Relaxed structures from a DFT study of interstitial O near the interface of amorphous Al2O3 on amorphous SiO2

They can include metastable forms and reference structures, such as a clean host or a free molecule. Learned potentials proposed many of the starting structures, and made any amorphous part.

A periodic cell (Al104O297Si70, charge +1, net moment 1 μB), relaxed in HSE06:
471
Lattice="11 11 0 -11 11 0 0 0 24.3453" pbc="T T T"
Al 2.367 8.414 0.047
Al 2.382 19.404 0.043
Al 2.506 2.909 0.145
Al -5.638 12.001 0.122
Al 5.363 12.003 0.122
Al 2.504 13.903 0.141
O 2.874 6.344 0.207
O 2.882 17.339 0.204
Si -3.88 7.407 0.264
Si 7.119 7.416 0.254
O 1.051 1.955 0.38
Si -2.108 5.145 0.427
O -6.819 8.713 0.355
O 4.169 8.722 0.357
O 1.045 12.955 0.375
Si -2.112 16.152 0.413
O -6.916 13.163 0.508
O 4.078 13.154 0.509
O -8.639 10.288 0.6
O 2.344 10.296 0.604
Al -5.007 15.823 0.591
Al 5.998 15.814 0.596
Al -10.138 11.217 0.756
Al 0.839 11.222 0.77
Al -0.479 2.803 0.864
Al -0.484 13.805 0.855
O -3.358 15.351 1.145
O -3.353 4.347 1.161
O -4.939 6.537 1.193
O 6.065 6.546 1.189
Al -1.156 7.752 1.228
O 8.089 8.307 1.248
O -1.53 12.514 1.207
O 9.467 12.519 1.217
Al -1.153 18.759 1.218
O -2.913 8.294 1.262
Al -7.18 10.024 1.598
Al 3.807 10.038 1.591
O -1.454 17.037 1.64
O -1.445 6.028 1.652
O 1.861 7.997 1.701
O -5.867 11.194 1.732
O 5.134 11.194 1.734
O 1.875 18.993 1.697
O 2.647 3.695 1.773
O 2.648 14.694 1.768
Al 2.39 6.321 1.938
Al 2.394 17.314 1.934
O -5.562 15.111 2.086
O 5.44 15.094 2.085
Al -6.82 13.942 2.18
Al 4.175 13.934 2.179
O -0.072 3.542 2.416
O -0.079 14.537 2.41
O -10.382 10.861 2.509
O 0.602 10.864 2.522
O -0.486 8.517 2.599
Al -2.492 12.25 2.575
Al 8.51 12.257 2.587
O -0.474 19.518 2.588
Al -3.588 9.083 2.84
Al 7.416 9.085 2.828
O -3.512 10.825 2.782
O 7.49 10.83 2.795
Al -5.562 6.763 2.929
Al 5.444 6.767 2.925
Al 1.245 9.194 2.869
O 1.193 16.528 2.938
Al 1.264 20.19 2.867
Al -3.868 4.101 3.006
Al -0.676 5.14 3
O 1.202 5.534 2.96
O -5.187 8.443 2.979
O 5.82 8.446 2.983
Al -3.867 15.098 2.991
Al -0.674 16.144 2.977
O -3.915 13.262 3.089
O 7.088 13.261 3.113
Al 1.533 3.688 3.196
O 3.696 6.434 3.186
O -7.931 9.877 3.176
O 3.06 9.883 3.17
Al 1.527 14.679 3.184
O 3.691 17.423 3.191
Al -5.073 11.854 3.252
Al 5.925 11.856 3.254
O -6.582 12.987 3.634
O 4.415 12.983 3.638
O -2.24 4.373 3.703
O -2.239 15.38 3.679
Al 0.327 0.881 3.914
O 1.659 2.004 3.906
O -4.637 5.595 3.941
Al 0.313 11.887 3.934
O 1.666 12.99 3.881
O -4.623 16.603 3.941
O -1.419 12.331 3.988
O 9.599 12.341 3.992
O -2.607 8.383 4.097
O -2.596 19.379 4.076
O -0.83 6.257 4.335
Al -0.806 7.986 4.33
O -0.831 17.251 4.322
Al -0.79 18.978 4.314
O 2.775 4.069 4.444
O 2.752 15.064 4.445
O 0.969 8.559 4.514
O 0.983 19.542 4.507
Al -7.133 10.287 4.68
Al 3.848 10.304 4.668
O -5.45 10.829 4.676
O 5.539 10.833 4.686
Al 3.04 5.756 4.771
Al 3.04 16.745 4.779
Al -7.839 13.336 4.991
Al 3.147 13.339 4.99
Al -1.877 16.165 5.323
Al -1.589 2.363 5.426
O -0.134 3.312 5.427
Al -1.871 5.179 5.351
O -10.735 10.892 5.44
Al -1.602 13.325 5.44
O -0.107 14.208 5.444
O 0.242 10.897 5.469
O -7.425 8.798 5.609
O 3.557 8.818 5.606
O -8.002 11.533 5.605
O 2.987 11.537 5.607
O 4.411 5.732 5.829
Al -4.78 5.929 5.768
Al -3.114 8.202 5.802
Al 7.914 8.207 5.78
O 4.408 16.692 5.831
Al -4.77 16.934 5.759
O -3 6.377 6.012
Al 1.869 8.335 5.961
O -2.973 17.381 6.033
Al 1.891 19.323 5.954
O -2.628 3.63 6.082
O 2 6.597 6.114
O -3.026 10.021 6.117
O 7.986 10.034 6.099
O -2.621 14.628 6.055
O 1.999 17.583 6.117
O -4.892 7.716 6.177
O 6.13 7.729 6.157
O -1.159 8.335 6.191
Al -4.49 11.023 6.215
Al 6.506 11.016 6.207
O -1.16 19.335 6.166
Al 9.722 10.415 6.39
Al -1.306 10.401 6.455
Al -9.402 11.145 6.588
Al 1.588 11.154 6.589
O 6.566 12.643 6.643
O -4.437 12.664 6.58
O -0.706 5.479 6.737
O 9.502 12.206 6.748
O -7.471 13.966 6.696
O 3.523 13.953 6.702
O -0.689 16.413 6.694
Al 4.737 8.517 6.846
O -1.528 12.198 6.775
Al -6.262 8.529 6.89
Al -0.022 3.93 7.03
Al -0.017 14.864 7.031
O -4.903 15.588 7.013
O 6.096 15.581 7.036
Al -3.895 14.158 7.143
Al 7.105 14.158 7.173
Al 4.334 4.556 7.264
O -9.28 9.501 7.338
O -5.4 10.001 7.259
O 5.614 9.985 7.282
Al 4.334 15.54 7.275
O 1.703 9.515 7.354
Al -1.187 6.919 7.614
Al -1.205 17.817 7.575
O 1.269 1.457 7.701
O 1.545 4.238 7.687
O 1.273 12.438 7.728
O 1.539 15.214 7.696
Al 1.837 5.951 7.822
Al 1.828 16.928 7.822
O 10.268 10.439 8.116
Al 2.51 2.811 8.245
O -0.864 10.452 8.198
Al -0.49 1.317 8.313
O 3.536 5.884 8.326
Al -0.49 12.278 8.348
Al 2.512 13.801 8.261
O 3.525 16.858 8.338
O -0.879 3.109 8.374
O -0.871 14.071 8.393
O 0.434 17.919 8.449
O 0.469 6.965 8.457
O -2.242 8.123 8.523
O -6.989 8.745 8.526
O 3.996 8.729 8.506
O -2.199 19.037 8.51
O -2.302 16.643 8.735
O -2.287 5.712 8.754
O -3.654 14.274 8.947
Al -8.554 9.382 9.004
Al 2.425 9.381 9.013
Al 5.617 9.514 8.996
Al -5.291 9.617 9
O 7.525 10.267 9.011
O 7.589 11.598 9.041
O 7.354 14.314 8.989
O -6.756 14.64 8.989
O 4.267 14.612 8.992
Al 9.25 9.553 9.164
Al -2.076 9.713 9.234
Al -2.02 4.071 9.33
O -3.684 10.403 9.32
Al -2.029 15.001 9.345
Al -3.25 7.012 9.43
Al -3.247 17.946 9.415
O -4.77 7.937 9.641
O 6.274 7.957 9.637
O -5.956 11.12 9.717
O 5.189 10.987 9.833
Al -5.168 14.656 9.832
Al 5.832 14.715 9.845
O 1.913 2.709 9.935
O -8.605 10.854 9.962
O 2.5 10.86 9.974
O 1.948 13.713 9.96
Al 3.718 5.328 10.108
Al 3.695 16.352 10.137
O -0.259 1.023 10.175
O 1.76 5.446 10.181
Al 0.684 6.872 10.236
O -0.143 11.996 10.191
O 1.751 16.439 10.178
Al 0.671 17.851 10.23
O 1.904 8.209 10.299
O 1.877 19.2 10.275
O -5.36 16.314 10.359
O 5.602 16.331 10.404
Al -4.334 11.654 10.512
Al 6.52 11.864 10.736
O 9.485 9.841 10.813
O -1.499 9.866 10.847
Al -9.442 12.224 10.812
Al 1.587 12.232 10.838
O -1.295 4.121 10.9
O -2.698 12.232 10.896
O -1.237 15.162 10.886
O 4.018 6.862 11.107
Al -6.978 10.832 11.113
O -5.081 13.42 11.107
O -3.226 17.738 11.146
O 3.986 17.88 11.125
O -0.705 18.274 11.146
O -3.221 6.734 11.155
Al -5.151 7 11.229
Al 5.868 6.965 11.239
O -0.683 7.24 11.169
Al 4.003 10.788 11.177
Si -1.353 11.41 11.209
O 8.193 12.086 11.2
O 5.884 13.519 11.19
Al 1.541 3.942 11.276
Si 9.631 11.37 11.254
Al 1.512 14.951 11.287
Si 2.925 7.948 11.619
Si 2.903 18.986 11.604
O 3.338 4.148 11.677
O 3.307 15.169 11.713
O -7.339 9.324 11.858
O 3.681 9.28 11.914
O -5.197 10.929 11.937
O 5.68 11.04 12.078
O 3.053 11.948 12.115
O -7.932 11.968 12.068
Si -1.95 18.091 12.146
O 0.93 2.344 12.174
Si -1.937 7.062 12.151
O 0.927 13.368 12.202
O -3.417 15.002 12.236
O -3.435 4.026 12.349
Si -1.836 4.277 12.413
Si -1.834 15.304 12.384
O 0.903 4.903 12.612
Si -4.564 13.972 12.603
O 0.87 15.963 12.59
O 1.971 7.328 12.735
O -0.835 11.63 12.721
O 10.253 11.555 12.724
Si 6.382 14.062 12.729
O 1.948 18.383 12.736
O -4.985 7.793 12.783
O 6.02 7.808 12.773
O -1.7 5.741 13.05
O -1.741 16.77 13.038
O -2.427 19.279 13.129
O -2.41 8.231 13.152
Si -0.201 1.978 13.314
Si 3.708 4.024 13.278
Si -0.239 13.016 13.32
O -5.688 14.877 13.334
Si 3.647 15.068 13.318
O -1.289 3.135 13.383
O -1.286 14.209 13.4
O 5.256 14.975 13.415
Si -4.901 11.251 13.497
O -4.142 12.698 13.504
Si 1.627 5.952 13.566
Si 6.02 11.305 13.638
O 6.753 12.768 13.627
Si 1.579 17.009 13.557
Si -7.758 12.098 13.702
Si -3.909 8.42 13.795
Si 7.079 8.449 13.798
Si 3.191 12.113 13.754
O 3.068 5.304 14.037
O -7.884 13.684 13.988
O 3.089 13.705 14.012
O -4.083 10.028 14.103
O 6.877 10.057 14.131
O 2.993 16.339 14.071
O -6.341 11.5 14.18
O 4.582 11.517 14.329
O -8.86 11.208 14.457
O 2.062 11.221 14.457
O 0.609 17.463 14.737
O 0.674 6.402 14.761
O 0.168 1.738 14.852
O 0.113 12.766 14.864
O 7.029 7.752 15.249
O -3.976 7.735 15.252
Si -9.923 11.637 15.604
Si 1.006 11.653 15.61
Si -0.02 6.532 16.197
O 0.187 10.403 16.155
Si -0.046 17.549 16.193
O 0.259 21.386 16.157
O -1.206 5.451 16.433
O -0.65 8.006 16.422
O -1.221 16.457 16.429
O -0.675 19.019 16.446
Si -4.149 7.848 16.847
Si 6.857 7.856 16.848
O -9.151 12.338 16.805
O 1.803 12.33 16.81
O -5.613 7.29 17.24
O 5.386 7.317 17.24
O 1.136 17.289 17.246
O 1.14 6.294 17.278
Si -0.331 9.346 17.261
O -3.929 9.424 17.293
O 7.1 9.428 17.293
Si -0.311 20.359 17.268
O -3.225 17.727 17.549
O -3.21 6.738 17.552
O -2.851 12.183 17.594
O 8.14 12.201 17.583
O 1.717 3.763 17.675
Si -2.168 5.531 17.744
O 1.697 14.758 17.666
Si -2.178 16.523 17.744
O -2.816 4.026 17.93
O -7.795 8.333 17.929
O 3.202 8.344 17.928
O -2.816 15.015 17.932
O 9.448 10.009 18.045
Si 1.879 2.237 18.123
O -1.58 9.958 18.056
Si -3.053 10.587 18.068
Si 7.962 10.605 18.064
Si 1.858 13.235 18.123
Si 1.848 16.256 18.237
Si 1.86 5.256 18.257
O 3.415 5.709 18.276
Si -6.79 7.114 18.295
Si 4.211 7.13 18.299
O 3.404 16.699 18.263
O 0.714 9.006 18.426
O 0.717 19.993 18.441
Si -2.998 13.522 18.571
Si 8.002 13.535 18.568
O 3.293 13.013 18.835
O -7.694 13.016 18.852
O -1.261 6.067 18.98
Si -8.793 9.003 18.998
Si 2.199 9.008 18.995
O -1.273 17.067 18.978
O 0.755 1.722 19.192
O -8.379 10.52 19.249
O 0.744 12.726 19.205
O -4.482 13.289 19.212
O 6.521 13.302 19.214
O 2.614 10.522 19.263
O -3.733 10.769 19.537
O 7.277 10.783 19.531
O 1.106 5.252 19.699
O 1.098 16.262 19.681
O -1.948 2.445 19.822
O -6.286 7.251 19.845
O 4.713 7.271 19.849
O -1.952 13.44 19.829
Si -7.674 11.793 19.915
Si 3.324 11.801 19.91
Si -4.674 11.957 20.134
Si 6.329 11.965 20.13
O -6.174 11.409 20.22
O 4.828 11.42 20.205
Si -0.339 5.745 20.272
O 2.333 8.121 20.346
Si -0.343 16.748 20.265
O 2.346 19.125 20.353
Si 0.798 1.402 20.796
Si 0.8 12.405 20.808
O -1.28 4.706 21.064
Si -7.33 7.514 21.062
Si 3.659 7.523 21.062
O -1.277 15.705 21.061
Si -1.423 3.136 21.203
O -8.62 12.231 21.18
O 2.388 12.248 21.179
Si -1.427 14.137 21.207
O -0.031 0.116 21.281
O -0.012 11.11 21.299
O -0.027 6.84 21.382
O -0.024 17.841 21.375
O 0.072 2.617 21.562
O -4.374 12.34 21.644
O 6.626 12.338 21.643
O 0.064 13.613 21.575
O 3.369 6.2 21.928
O 3.376 17.193 21.928
O -6.686 8.616 22.052
O 4.295 8.627 22.053
O -1.087 8.98 22.122
O -1.08 19.98 22.119
O -2.436 2.831 22.418
O -2.445 13.843 22.421
Si -0.893 10.516 22.537
Si 10.107 10.518 22.529
Si -0.005 7.872 22.608
Si 0.003 18.872 22.602
O -2.319 11.24 22.714
O 8.674 11.228 22.719
Si -3.287 12.517 22.803
Si 7.714 12.512 22.801
O 1.503 8.351 22.928
O 1.511 19.348 22.927
O 2.492 4.071 23.259
Si 3.425 5.37 23.309
Si -5.947 9.146 23.349
Si 5.04 9.152 23.349
O 2.497 15.066 23.256
Si 3.433 16.362 23.309
O -5.879 10.717 23.372
O 5.114 10.722 23.372
O -4.536 8.363 23.53
O 6.451 8.368 23.525
O -6.046 15.919 23.612
O 4.96 15.907 23.615
O -3.012 6.217 23.899
O -3.013 17.227 23.886
O -0.534 7.358 24.047
O -0.183 10.512 23.969
O -0.53 18.358 24.041
O -0.17 21.525 23.954
O -1.009 4.155 24.239
O -4.113 12.727 24.171
O 6.888 12.729 24.169
O -1.01 15.162 24.235

A periodic cell (Al104O297Si70), relaxed in HSE06:
471
Lattice="11 11 0 -11 11 0 0 0 24.3453" pbc="T T T"
Al 2.375 8.417 0.059
Al -5.647 12.004 0.129
Al 5.367 12.001 0.145
Al 2.371 19.419 0.05
Al 2.499 2.912 0.153
O 2.875 6.34 0.217
Al 2.505 13.904 0.152
O 2.874 17.338 0.211
Si -3.884 7.416 0.264
Si 7.117 7.414 0.267
O 1.044 1.956 0.375
Si -2.116 5.152 0.423
O -6.827 8.716 0.361
O 4.176 8.716 0.365
O 1.045 12.955 0.378
Si -2.118 16.148 0.423
O -6.923 13.166 0.515
O 4.082 13.157 0.516
O -8.641 10.295 0.604
O 2.361 10.294 0.611
Al -5.014 15.821 0.6
Al 5.987 15.823 0.599
Al -10.145 11.22 0.764
Al 0.859 11.22 0.772
Al -0.487 2.807 0.856
Al -0.486 13.803 0.859
O -3.364 4.356 1.153
O -4.944 6.546 1.189
O 6.058 6.542 1.193
Al -1.159 7.758 1.236
O -1.546 12.523 1.203
O 9.462 12.517 1.197
O -3.366 15.35 1.151
Al -1.161 18.756 1.235
O -2.916 8.303 1.261
O 8.083 8.303 1.263
O -1.452 6.033 1.648
Al -7.184 10.024 1.609
Al 3.824 10.03 1.612
O -1.454 17.031 1.645
O 1.861 7.996 1.707
O -5.872 11.196 1.736
O 1.86 18.997 1.699
O 2.633 3.695 1.779
O 5.139 11.198 1.753
O 2.643 14.689 1.776
Al 2.383 6.318 1.948
Al 2.383 17.319 1.94
O -5.572 15.107 2.09
O 5.429 15.108 2.088
Al -6.835 13.946 2.191
Al 4.174 13.937 2.191
O -0.084 3.546 2.404
O -0.081 14.538 2.41
O -10.39 10.859 2.511
O 0.611 10.867 2.52
O -0.486 8.531 2.6
Al -2.498 12.26 2.58
Al 8.504 12.263 2.572
O -0.486 19.52 2.603
Al -3.596 9.093 2.84
Al 7.403 9.095 2.845
O -3.518 10.835 2.784
O 7.493 10.835 2.795
Al -5.57 6.773 2.928
Al 5.433 6.77 2.932
Al 1.253 9.196 2.879
O 1.189 16.529 2.946
Al 1.249 20.188 2.879
Al -3.875 4.108 3.006
Al -0.685 5.142 2.998
O 1.189 5.532 2.961
O -5.197 8.455 2.966
O 5.804 8.452 2.967
Al -3.875 15.104 3.004
Al -0.681 16.14 2.99
O -3.922 13.267 3.098
O 7.084 13.271 3.086
Al 1.512 3.685 3.207
O 3.687 6.431 3.193
O -7.94 9.875 3.183
O 3.062 9.882 3.182
Al 1.522 14.681 3.196
O 3.684 17.434 3.188
Al -5.082 11.859 3.261
Al 5.931 11.862 3.294
O -6.592 12.985 3.638
O 4.414 12.986 3.644
O -2.247 4.38 3.7
O -2.246 15.378 3.686
Al 0.315 0.877 3.921
O 1.649 1.997 3.901
O -4.637 5.61 3.933
Al 0.316 11.884 3.934
O 1.66 12.995 3.894
O -4.633 16.604 3.939
O -1.412 12.343 3.982
O 9.597 12.361 3.971
O -2.612 8.399 4.094
O 8.388 8.393 4.094
O -0.844 6.275 4.318
Al -0.809 8.002 4.332
O -0.842 17.257 4.323
Al -0.808 18.985 4.335
O 2.766 4.064 4.441
O 2.759 15.067 4.441
O 0.97 8.554 4.517
O 0.973 19.541 4.516
Al -7.146 10.287 4.69
Al 3.864 10.3 4.682
O -5.461 10.831 4.682
O 5.55 10.817 4.702
Al 3.035 5.749 4.785
Al 3.032 16.751 4.779
Al -7.852 13.333 4.995
Al 3.155 13.338 4.996
Al -1.867 5.205 5.35
Al -1.882 16.178 5.338
Al -1.598 2.397 5.396
O -0.131 3.345 5.388
O -10.756 10.887 5.443
Al -1.598 13.351 5.426
O -0.122 14.268 5.423
O 0.243 10.897 5.463
O -7.441 8.802 5.619
O 3.554 8.811 5.603
O -8.022 11.53 5.607
O 2.988 11.536 5.607
O 4.409 5.708 5.828
Al -4.782 5.945 5.762
Al -3.115 8.218 5.803
Al 7.895 8.218 5.803
O 4.404 16.71 5.821
Al -4.778 16.935 5.767
O -3.002 6.398 6.006
Al 1.872 8.331 5.967
O -2.995 17.384 6.021
Al 1.874 19.323 5.968
O -2.593 3.678 6.093
O 2.002 6.592 6.121
O -3.031 10.037 6.115
O 7.972 10.041 6.131
O -2.627 14.637 6.059
O 1.993 17.583 6.119
O -4.898 7.732 6.164
O 6.113 7.729 6.157
O -1.163 8.353 6.184
Al -4.5 11.028 6.223
O -1.17 19.326 6.179
Al 6.516 11.069 6.275
Al -1.309 10.417 6.446
Al 9.69 10.45 6.412
O 6.544 12.755 6.382
Al -9.424 11.144 6.593
Al 1.59 11.149 6.59
O -4.442 12.667 6.588
O -0.689 5.503 6.722
O 9.504 12.246 6.716
O -7.479 13.955 6.692
O 3.523 13.96 6.694
O -0.699 16.445 6.707
O -1.516 12.218 6.754
Al -6.272 8.528 6.893
Al 4.733 8.534 6.853
Al -0.027 3.937 7.007
Al -0.023 14.895 7.025
O -4.904 15.586 7.021
O 6.096 15.603 7.019
Al 7.104 14.173 7.123
Al -3.894 14.16 7.151
Al 4.335 4.54 7.271
O -9.307 9.504 7.348
O -5.407 10 7.262
O 5.595 10 7.277
Al 4.336 15.548 7.264
O 1.695 9.512 7.351
Al -1.18 6.924 7.619
Al -1.187 17.866 7.592
O 1.25 1.455 7.7
O 1.54 4.234 7.672
O 1.268 12.447 7.711
O 1.539 15.22 7.685
Al 1.839 5.943 7.836
Al 1.836 16.931 7.83
O 10.175 10.472 8.138
Al 2.496 2.803 8.24
O -0.877 10.47 8.188
Al -0.526 1.324 8.323
O 3.538 5.861 8.332
Al -0.49 12.296 8.338
Al 2.514 13.804 8.251
O 3.535 16.866 8.328
O -0.874 3.121 8.357
O -0.874 14.088 8.38
O 0.455 17.935 8.449
O 0.471 6.969 8.461
O -2.244 8.13 8.513
O -7.003 8.747 8.525
O 3.987 8.705 8.495
O -2.194 19.065 8.531
O -2.276 5.72 8.742
O -2.296 16.658 8.737
O 7.388 11.594 8.818
O 7.359 14.324 8.933
Al -8.571 9.378 9.012
Al 2.431 9.373 9.014
Al 5.634 9.521 9.002
Al -5.299 9.61 9.003
O -3.65 14.275 8.953
O -6.751 14.614 8.98
O 4.258 14.619 8.976
Al 9.102 9.631 9.205
Al -2.078 9.718 9.226
Al -2.022 4.069 9.309
O 7.38 10.192 9.272
O -3.69 10.396 9.322
Al -2.029 15.019 9.342
Al -3.252 7.011 9.414
Al -3.241 17.963 9.414
O -4.777 7.925 9.628
O 6.24 7.898 9.627
O -5.96 11.113 9.72
O 5.072 10.996 9.763
Al -5.173 14.637 9.834
Al 5.842 14.678 9.818
O 1.918 2.711 9.93
O 1.939 13.707 9.944
O 2.439 10.84 9.977
O -8.604 10.851 9.967
Al 3.718 5.319 10.118
Al 3.711 16.328 10.121
O -0.241 1.043 10.177
O 1.757 5.441 10.169
Al 0.686 6.868 10.24
O -0.165 12.015 10.179
O 1.756 16.433 10.164
Al 0.678 17.852 10.229
O 1.907 8.197 10.305
O 1.886 19.192 10.289
O -5.378 16.28 10.388
O 5.614 16.305 10.383
Al -4.342 11.641 10.519
Al 6.631 11.756 10.528
O 9.599 9.82 10.82
O -1.492 9.863 10.835
Al -9.459 12.227 10.803
Al 1.584 12.22 10.82
O -1.257 4.135 10.869
O -2.711 12.216 10.918
O -1.243 15.143 10.889
O -3.219 6.734 11.14
O 4.011 6.852 11.115
Al -6.993 10.823 11.108
O -5.085 13.401 11.111
O 5.92 13.446 11.105
O -3.218 17.72 11.143
O 3.997 17.858 11.115
Al 5.865 6.943 11.227
Al -5.146 6.97 11.217
O -0.68 7.237 11.177
Al 4.025 10.793 11.154
Si -1.354 11.407 11.203
O 8.232 12.057 11.217
O -0.685 18.224 11.171
Al 1.529 3.943 11.269
Si 9.654 11.354 11.264
Al 1.521 14.942 11.274
Si 2.932 7.954 11.623
Si 2.921 18.968 11.605
O 3.327 4.14 11.68
O 3.316 15.148 11.684
O -7.323 9.308 11.854
O 3.681 9.289 11.911
O -5.203 10.912 11.94
O 5.754 10.991 11.966
Si -1.94 7.045 12.146
O 3.063 11.949 12.087
O -7.936 11.956 12.074
Si -1.942 18.057 12.147
O 0.947 2.366 12.175
O 0.936 13.356 12.191
O -3.421 3.989 12.255
O -3.417 14.975 12.251
Si -1.832 4.257 12.373
Si -1.836 15.278 12.388
O 0.902 4.925 12.6
Si -4.571 13.953 12.607
Si 6.416 13.988 12.625
O 0.895 15.944 12.591
O 10.324 11.54 12.725
O -0.82 11.612 12.712
O 1.987 7.34 12.755
O -4.984 7.762 12.779
O 6.024 7.768 12.772
O 1.984 18.364 12.752
O -1.722 5.717 13.034
O -1.741 16.739 13.05
O -2.415 19.242 13.134
O -2.413 8.211 13.154
Si -0.188 1.98 13.304
Si 3.702 4.011 13.277
Si -0.222 12.999 13.308
O -5.694 14.86 13.335
O 5.295 14.914 13.329
Si 3.69 15.031 13.281
O -1.289 3.126 13.358
O -1.276 14.184 13.401
Si -4.91 11.23 13.498
Si 6.071 11.268 13.523
O -4.154 12.679 13.514
Si 1.635 5.957 13.562
O 6.788 12.734 13.572
Si 1.624 16.979 13.554
Si -7.76 12.085 13.703
Si 3.231 12.092 13.719
Si -3.913 8.398 13.789
Si 7.086 8.424 13.781
O 3.065 5.29 14.042
O -7.88 13.671 13.997
O 3.125 13.682 13.999
O 3.045 16.305 14.045
O -4.093 10.005 14.102
O 6.901 10.03 14.088
O -6.348 11.476 14.187
O 4.63 11.472 14.227
O -8.863 11.202 14.466
O 2.114 11.21 14.46
O 0.68 6.397 14.764
O 0.664 17.42 14.752
O 0.181 1.767 14.851
O 0.142 12.744 14.85
O 7.023 7.743 15.245
O -3.981 7.718 15.253
Si -9.931 11.649 15.598
Si 1.048 11.644 15.597
O 0.238 21.404 16.149
Si -0.01 6.529 16.198
O 0.234 10.391 16.153
Si -0.018 17.54 16.191
O -1.193 5.447 16.442
O -0.641 8.003 16.424
O -1.197 16.454 16.435
O -0.646 19.015 16.423
Si -4.141 7.842 16.846
Si 6.86 7.851 16.84
O -9.157 12.332 16.813
O 1.822 12.336 16.806
O 1.148 6.295 17.284
O -5.601 7.288 17.259
O 5.396 7.303 17.253
Si -0.311 9.346 17.254
O -3.912 9.419 17.287
O 7.093 9.424 17.288
O 1.144 17.298 17.272
Si -0.308 20.358 17.25
O -3.209 17.731 17.541
O -3.2 6.734 17.554
O -2.845 12.187 17.585
O 8.153 12.193 17.586
O 1.719 3.761 17.68
Si -2.158 5.527 17.749
O 1.706 14.763 17.675
Si -2.163 16.528 17.742
O -2.805 4.022 17.937
O -7.785 8.335 17.934
O 3.211 8.338 17.936
O -2.804 15.019 17.932
O -1.562 9.972 18.038
O 9.444 9.985 18.038
Si 1.881 2.235 18.125
Si -3.04 10.588 18.055
Si 7.963 10.595 18.057
Si 1.869 13.236 18.12
Si 1.865 5.255 18.262
O 3.421 5.704 18.287
Si -6.783 7.115 18.309
Si 4.22 7.123 18.308
Si 1.854 16.256 18.255
O 3.411 16.7 18.285
O 0.72 8.998 18.432
O 0.725 20.004 18.425
Si -2.988 13.524 18.566
Si 8.013 13.528 18.569
O 3.302 13.015 18.838
O -7.69 13.014 18.851
O -1.256 6.066 18.989
Si -8.791 9.004 18.995
Si 2.206 9.005 18.999
O -1.267 17.072 18.984
O 0.76 1.724 19.2
O 0.754 12.724 19.199
O -4.471 13.29 19.208
O 6.53 13.295 19.214
O -8.374 10.518 19.258
O 2.619 10.521 19.258
O -3.721 10.768 19.525
O 7.28 10.773 19.526
O 1.111 5.252 19.705
O 1.099 16.255 19.696
O -1.939 2.438 19.825
O -1.943 13.435 19.825
O -6.286 7.259 19.861
O 4.717 7.268 19.86
Si -7.667 11.794 19.915
Si 3.33 11.799 19.908
Si -4.663 11.953 20.126
Si 6.336 11.957 20.128
O -6.164 11.41 20.21
O 4.832 11.415 20.202
Si -0.333 5.743 20.28
Si -0.344 16.745 20.274
O 2.337 19.122 20.349
O 2.34 8.126 20.354
Si 0.806 1.401 20.803
Si 0.806 12.408 20.803
O -1.274 4.7 21.067
Si -7.341 7.519 21.07
Si 3.663 7.526 21.072
O -1.287 15.702 21.06
Si -1.419 3.131 21.207
O -8.609 12.234 21.182
O 2.392 12.243 21.177
Si -1.423 14.132 21.205
O -0.019 0.112 21.284
O -0.017 11.12 21.296
O -0.021 6.834 21.394
O -0.028 17.831 21.392
O 0.075 2.612 21.571
O -4.361 12.327 21.637
O 6.631 12.327 21.64
O 0.075 13.623 21.566
O 3.37 6.203 21.938
O 3.364 17.195 21.934
O -6.701 8.623 22.059
O 4.303 8.632 22.06
O -1.07 8.983 22.119
O -1.077 19.98 22.115
O -2.438 2.828 22.416
O -2.436 13.827 22.419
Si -0.885 10.519 22.539
Si 10.113 10.516 22.53
Si 0.005 7.873 22.616
Si -0.001 18.872 22.612
O -2.318 11.227 22.726
O 8.681 11.228 22.717
Si -3.285 12.507 22.805
Si 7.715 12.507 22.803
O 1.514 8.348 22.937
O 1.51 19.346 22.929
O 2.49 4.072 23.263
Si 3.424 5.37 23.318
O 2.495 15.064 23.263
Si 3.424 16.365 23.316
Si -5.957 9.152 23.356
Si 5.046 9.152 23.361
O -5.889 10.723 23.374
O 5.12 10.722 23.388
O -4.544 8.372 23.531
O 6.456 8.367 23.532
O -6.046 15.915 23.615
O 4.956 15.915 23.613
O -3.012 6.231 23.895
O -3.014 17.227 23.896
O -0.164 10.52 23.965
O -0.164 21.52 23.954
O -0.532 7.371 24.054
O -0.534 18.372 24.053
O -1.02 4.161 24.231
O -4.121 12.726 24.164
O 6.889 12.725 24.168
O -1.018 15.159 24.235
